DFT results

## Hf$_{3}$Ru$_{2}$Pd intermetallic [P4/mmm, tetragonal], (110)-oriented surface, 9.0 Å thick film
BEEF-vdW results
remark: doubtful: it includes the strain energy of another functional's geometry
surface formation energy: 1.9 J/m2

## C5 Mo1 Si3 W1 [R3m, rhombohedral], Ge-on-C substitution (next to 1 Mo and 3 Si), 1 in every 20 substituted
HSE results
D(E) averaged from about 0.4 eV below to about 0.4 eV above E$_{F}$: 0.285 states/eV per atom

## La$_{2}$Au$_{3}$ZnGa$_{4}$ intermetallic [P$\bar{4}$m2, tetragonal], Ge-on-Ga substitution (site 1 of 3), 1 in every 16 substituted
GGA-PBEsol results
ΔE$_{sub}$: 0.2 eV

## hafnium copper silicide (HfCu$_{2}$Si$_{2}$) [I4/mmm, tetragonal], Pb-on-Si substitution, 1 in every 10 substituted
GGA-PBEsol results
D(E) averaged from about 0.4 eV below to about 0.4 eV above E$_{F}$: 0.294 states/eV per atom

## ZrCo$_{2}$Ni$_{4}$ intermetallic [I4/mmm, tetragonal], (101)-oriented surface, 7.3 Å thick film
r²SCAN results
work function: 4.8 eV

## Cd3 S1 Se2 [Cc, monoclinic], P-on-S substitution, 1 in every 6 substituted
HSE results
remark: doubtful: a missing or small moment may come from starting with too little spin, or none
calculated max. energy gap near E$_{F}$: 1.390 eV
calculated gap between the highest occupied and lowest unoccupied levels: 0.000 eV
M$_{tot}$ per cell: 0.000 Bohr magnetons
largest atomic spin magnetic moment: 0.000 Bohr magnetons

## Cd4 Hg1 S3 Te2 [Cm, monoclinic], neutral Hg-on-Te antisite (next to 3 Cd and 1 Hg), relative to the pure elements, supercell of 30 atoms
r²SCAN results
defect formation energy: 2.0 eV

## Cr1 S6 Sb2 [C2/m, monoclinic], 2D slab, N = 2 layers
HSE results
D(E) averaged from about 0.2 eV below to about 0.2 eV above E$_{F}$: 0.279 states/eV per atom
spin polarization ratio near the Fermi energy: -33.46 %
largest atomic spin magnetic moment: 2.892 Bohr magnetons

## HfRhNiZn [I-4m2], (100) surface, 6.0 Å film
HSE results
remark: doubtful: it includes the strain energy of another functional's geometry
surface formation energy: 2.0 J/m2

## CaAgBi intermetallic [P6$_{3}$mc, hexagonal], (10$\bar{1}$0)-oriented surface, 8.3 Å thick film
HSE results
calculated lowest direct band-gap energy E$_{dir}$: 0.422 eV

## Al2 Ca1 O6 Si1 [Cc, monoclinic], Zn-on-Al substitution (4-fold site), 1 in every 8 substituted
GGA-PBEsol results
ΔE$_{sub}$: 6.3 eV

## ScHfIr$_{2}$ intermetallic [Cmmm, orthorhombic]
r²SCAN results
D(E) averaged from about 0.4 eV below to about 0.4 eV above E$_{F}$: 0.480 states/eV per atom

## InGaAl3Sb5 [Cm]
r²SCAN results
reciprocal of the direction-averaged inverse hole effective mass: 0.163 m_e

## InHBr [C2/m], (001) surface, 4.5 Å film
GGA-PBEsol results
electron affinity χ: 2.6 eV

## hexagonal Sb$_{2}$Te, Nb-on-Sb substitution (site 3 of 3), 1 in every 24 substituted
rVV10 results
D(E) averaged from about 0.4 eV below to about 0.4 eV above E$_{F}$: 0.366 states/eV per atom

## iron aluminum silicide (Fe$_{8}$Al$_{2}$Si) [C2/m, monoclinic], (001)-oriented surface, 10.6 Å thick film
SevenNet-0 (machine-learned potential) results
surface formation energy: 2.2 J/m2

## hafnium tantalum germanide (Hf$_{3}$Ta$_{2}$Ge$_{3}$) [P6$_{3}$/mcm, hexagonal], neutral Ne interstitial defect, 32-atom host supercell
r²SCAN results
maximum host-atom displacement: 0.218 angstrom

## SrSnHf2O6 [R3]
HSE results
calculated max. energy gap near E$_{F}$: 4.190 eV
calculated gap between the highest occupied and lowest unoccupied levels: 4.190 eV

## BaZrIr intermetallic [P4/nmm, tetragonal], (100)-oriented surface, 7.0 Å thick film
HSE results
remark: doubtful: it includes the strain energy of another functional's geometry
surface formation energy: 1.1 J/m2

## titanium ruthenium aluminum carbide (Ti$_{6}$RuAlC$_{4}$) [P$\bar{6}$m2, hexagonal], Sn-on-Al substitution, 1 in every 4 substituted
optB88-vdW results
D(E) averaged from about 0.4 eV below to about 0.4 eV above E$_{F}$: 0.389 states/eV per atom

## ST12 Ge, (100)-oriented surface, H-passivated thin film, t = 5.9 Å
r²SCAN results
E$_{vac}$ − E$_{VBM}$: 5.4 eV

## Hg4 S1 Te3 [P$\bar{4}$m2, tetragonal], Sb-on-Te substitution (site 2 of 2), 8.33% Sb-doped
SOGGA results
remark: doubtful
M$_{tot}$ per cell: 0.234 Bohr magnetons
largest atomic spin magnetic moment: 0.034 Bohr magnetons

## manganese iron germanide (MnFe$_{2}$Ge), (110) thin film, thickness: approx. 8 Å
r²SCAN results
D(E) averaged from about 0.2 eV below to about 0.2 eV above E$_{F}$: 0.581 states/eV per atom
spin polarization ratio near the Fermi energy: -27.52 %
largest atomic spin magnetic moment: 3.522 Bohr magnetons

## FrRbMnF5 [Pmmm], Fe substituting for Mn, 1 in 4
r²SCAN results
M$_{tot}$ per cell: 1 Bohr magnetons
largest atomic spin magnetic moment: 4.127 Bohr magnetons

## strontium thallium indium iodide (Sr$_{2}$TlInI$_{6}$) [R3, rhombohedral]
mBJ results
calculated max. energy gap near E$_{F}$: 3.885 eV
calculated gap between the highest occupied and lowest unoccupied levels: 3.885 eV

## platinum aluminum germanide (Pt$_{7}$AlGe$_{2}$) [I4/mmm, tetragonal], (100)-oriented surface, 4.0 Å thick film
GGA-PBEsol results
calculated electronic band gap: 0.0 eV

## PdAuAg$_{4}$ intermetallic [C2/m, monoclinic]
r²SCAN+rVV10+SOC results
D(E) averaged from about 0.4 eV below to about 0.4 eV above E$_{F}$: 0.276 states/eV per atom

## TaMoCo5Al [Amm2]
SevenNet-l3i5 (machine-learned potential) results
cell volume per atom: 12 Å³/atom

## SrTiNiAs2 [I-4m2], (100) surface, 5.9 Å film
HSE results
net magnetic moment μ: 0.3 μB/atom

## Ag2 In2 S1 Te3 [C2, monoclinic]
TM results
remark: doubtful: this method may have relaxed the cell to another structure than the given one
ΔE$_{f}$: -0.2 eV atom⁻¹

## Cd1 Hg1 Mg2 Se3 Te1 [P1, triclinic]
r²SCAN results
v$_{t}$ (polycrystal): 1.728 km s⁻¹
Debye temperature derived from elastic moduli: 187.8 K

## yttrium tungsten boride (YWB$_{4}$) [Pbam, orthorhombic]
HSE results
remark: doubtful: it includes the strain energy of another functional's geometry
ΔE$_{f}$: -0.7 eV atom⁻¹